Simulation summary

According to DFT (PBE), Ta3C2Si [P63/mmc] (-0.5% biaxial strain in the (0001) plane) has a density of states within about 0.4 eV of the Fermi energy of 0.442 states/eV per atom.
At the DFT (PBEsol) level, WMoB4 [P-3m1] (-1.2% equibiaxial strain in (0001)) shows a density of states within about 0.4 eV of the Fermi energy of 0.289 states/eV per atom, an energy difference ΔE with respect to the unstrained lattice of 5.768 meV/atom and a ⟨σ∥⟩ (tension positive) of -8.458 GPa.
At the DFT-LDA level, TaVSn2S6TeSe [P3m1] (+2.4% equibiaxial strain in (0001)) shows a density of states within about 0.4 eV of the Fermi energy of 0.448 states/eV per atom, a near-EF spin polarization of 36.68 % and a largest local magnetic moment (spin contribution) of 1.224 μB.
At the DFT (PBEsol) level, Ti2S3Te [R-3m] shows a density of states within about 0.4 eV of the Fermi energy of 0.339 states/eV per atom.
At the r2SCAN+D3(BJ)-ATM level, Sn3Ge3As8 [R-3m] (at 1 GPa) shows a density of states within about 0.4 eV of the Fermi energy of 0.492 states/eV per atom.
At the DFT (PBE) level, Fe4SnGe7 [Amm2] ((100) in-plane biaxial strain of +2%, no out-of-plane cell relaxation) shows a density of states within about 0.4 eV of the Fermi energy of 0.532 states/eV per atom, a near-EF spin polarization of -21.91 % and a largest local magnetic moment (spin contribution) of 1.400 μB.
According to DFT (PBE), W2Re2S4TeSe3 [Pm] has a density of states within about 0.4 eV of the Fermi energy of 0.391 states/eV per atom.
At the DFT (PBE) level, Ta2WRu9 [P4/mmm] (+1% biaxial strain in the (001) plane) shows a density of states within about 0.4 eV of the Fermi energy of 1.025 states/eV per atom.